Within SevenNet-0 (machine-learned potential), orthorhombic Tl3RbI4 (space group Cmmm) is found to have a ΔE_f of -1.0 eV atom⁻¹. In the lab, unstrained Cu2SrO2 (tetragonal, I41/amd) shows an optical gap of 3.3 eV (direct, approximate). tetragonal Cu2SrO2 (space group I41/amd) (+1.5% (110) biaxial strain) was studied in HSE06, where its computed band-gap energy equals 3.1 eV. A free-standing 2D crystal of ZnCl2 (biaxial strain ε_∥ = +1.5%) was studied in r²SCAN, where its EA equals 3.0 eV. Within HSE06, rhombohedral TaNi2YO6 (space group R3) (in the ScNi2TaO6 lattice) is found to have a magnetic moment per atom of 0.0 μB per atom. rhombohedral SnPb3S3Se (space group R3m) was studied in PET-OMAD-S (machine-learned potential), where its B_0 equals 53 GPa. HfSn2Se6 (space group R-3) (-2% biaxial strain in the (0001) plane) was studied in HSE06+D3, where its atomic volume equals 26 A^3/atom. tetragonal SnZrS4 (space group P-4m2) was studied in PBEsol, where its computed lowest direct band-gap energy E_dir equals 0.855 eV. orthorhombic C5H3Cl2N (space group Fmm2) was studied in evGW@r2SCAN, where its computed lowest direct band-gap energy E_dir equals 7.461 eV. monoclinic Cd2Ca3Ge4 (space group C2/m) was studied in SevenNet-0 (machine-learned potential), where its ΔE_f equals -0.5 eV atom⁻¹. Within r²SCAN, tetragonal WLi2NaO4 (space group I-42m) is found to have a density of states within about 0.2 eV of the Fermi energy of 0.532 states/eV per atom. Within vdW-DF-C09, CaLaZn (space group I4mm) (-1.6% uniaxial strain along [100]) is found to have an atomic volume of 28 A^3/atom. trigonal Pt2TiS2Se4 (space group P-3m1) was studied in LDA (remark: doubtful: it includes the strain energy of another functional's geometry), where its ΔE_f equals -0.7 eV atom⁻¹. MoCo2NiSi5 (space group Cm) was studied in HSE06 (remark: doubtful: it includes the strain energy of another functional's geometry), where its ΔE_f equals -0.3 eV atom⁻¹. Within r²SCAN, MgBe3Ge4P8 (space group C2) (-2.25% biaxial strain in the (001) plane) is found to have a harmonic average of the effective mass of holes over crystal directions of 0.318 m0 and an average in-plane normal stress (+ tensile, − compressive) of -4.472 GPa. Within vdW-DF-cx, W2Au (space group C2/m) is found to have a density of states within about 0.2 eV of the Fermi energy of 0.705 states/eV per atom. When WO3 (P21/c) is measured, the electron mass is 0.9 m_e (298 K, approximate value). triclinic WO3 was studied in PBEsol (remark: doubtful), where its CBM effective mass equals 0.44 m0. tetragonal AgSr5 (space group P4/mmm) was studied in LDA, where its density of states within about 0.2 eV of the Fermi energy equals 1.040 states/eV per atom, its Voigt–Reuss–Hill shear modulus equals 11.08 GPa, its E_VRH equals 28.92 GPa, its C11 equals 48.55 GPa, its C12 equals 4.69 GPa and its C13 equals 20.26 GPa. YCoZn4 (space group F-43m) (at 5 GPa) was studied in LDA, where its computed band-gap energy equals 0.3 eV. trigonal ZnCoSr2O2S2 (space group P3m1) (in the Sr2CoZnO2Se2 lattice) was studied in LDA, where its maximum spin magnetic moment on a single atom equals 2.328 Bohr magnetons. tetragonal Ag8Ge (space group I4/mmm) was studied in PET-MAD-S 1.6 (machine-learned potential), where its B_0 equals 87 GPa. Within r2SCAN+SOC, tetragonal AgTa (space group P4/nmm) is found to have a density of states within about 0.2 eV of the Fermi energy of 0.787 states/eV per atom. triclinic FeGa3La4O12 (space group P-1) was studied in r²SCAN, where its B_0 equals 179 GPa. tetragonal FeMoV6 (space group P4/mmm) (+1.6% (001) biaxial strain) was studied in v2-sregTM, where its density of states within about 0.2 eV of the Fermi energy equals 1.053 states/eV per atom. rhombohedral PtSn3S7Te (space group R3m) was studied in PBEsol (remark: without LO-TO splitting), where its maximum zone-center phonon frequency (no LO-TO splitting) equals 333 cm-1. tetragonal Pd2FeMn (space group I4/mmm) (in the TiFePd2 lattice) was studied in SevenNet-l3i5 (machine-learned potential), where its B_0 equals 117 GPa. Within PBEsol+SOC, tetragonal GaFeCr2N (space group P4/mmm) ((001)-plane biaxial strain: +2.4%, cell clamped out of plane) is found to have a density of states within about 0.2 eV of the Fermi energy of 0.863 states/eV per atom, a maximum spin magnetic moment on a single atom of 1.493 Bohr magnetons and a maximum absolute local orbital moment of 0.066 Bohr magnetons. Within PBEsol, cubic VBaO3 (space group Pm-3m) (+3% strain along [111], no Poisson relaxation) is found to have a density of states within about 0.2 eV of the Fermi energy of 0.357 states/eV per atom, a spin polarization around the Fermi energy of 13.28 %, a ΔE vs. the undeformed cell of 11.14 meV/atom and an applied uniaxial stress (σ > 0 for tension) of 10.22 GPa. Within HISS, tetragonal Au4Ti (space group I4/m) is found to have a density of states within about 0.2 eV of the Fermi energy of 0.306 states/eV per atom. NaTbO2 (space group Imma) was studied in TASK, where its magnetic moment per atom equals 1.5 μB per atom. Within PBEsol, tetragonal IrBaGe (space group P4/nmm) is found to have an atomic volume of 27 A^3/atom. tetragonal GaCo2Hf (space group P42/mmc) was studied in PET-OMat-S (machine-learned potential), where its atomic volume equals 14 A^3/atom. Within HSE06, rhombohedral PdTa (space group R-3m) is found to have a density of states within about 0.2 eV of the Fermi energy of 0.755 states/eV per atom, an average Fermi velocity of 5.529 10⁵ m/s, a Voigt–Reuss–Hill shear modulus of 54.29 GPa, an E_VRH of 149.6 GPa, a relative energy vs. the P4/nmm polymorph of 331.2 meV/atom and a Poisson's ratio (Voigt–Reuss–Hill average) of 0.378.